With HSE06@PBE, we obtain for monoclinic ordered Mg0.25Zn0.75GeO3 in C2 a theoretical E_gap of 4.09 eV.